crystal, space group, system, method, remark, result
MnFeCo6, "P4/mmm, no. 123", (100) plane strained biaxially by -1.2%, MEAM (force field), -, strain energy Es 2.361 meV/atom; ⟨σ∥⟩ (tension positive) -2.859 GPa
YInGa2N4, "R3m, no. 160", -, DFT-PBEsol, -, volume 11.4 Å^3/atom
CdCl2-type MnCl2, R-3m, on the lattice of CdCl2, vdW-DF-C09, -, lowest optical phonon frequency at Γ (imaginary shown as negative) 141.9 cm-1
In6GaPAs6, "Imm2, no. 44", -, SevenNet-0+D3(BJ) (machine-learned potential), without LO-TO splitting, maximum zone-center phonon frequency (no LO-TO splitting) 303 cm-1
Zn2InAlO5, "P63/mmc, no. 194", -, DFT-PBEsol, -, compression modulus 169 GPa
InGaS2, -, sheet, HSE06@PBE, -, calculated Eg (direct) 3.090 eV
ordered PbZr0.5Ti0.5O3, "Fm-3m, no. 225", -, DFT-PBEsol, -, volume 13.0 Å^3/atom
InGa4AsSb4, R3m, -0.5% biaxial strain in the (11-20) plane, PET-MAD-S 1.6 (machine-learned potential), -, volume 28.7 Å^3/atom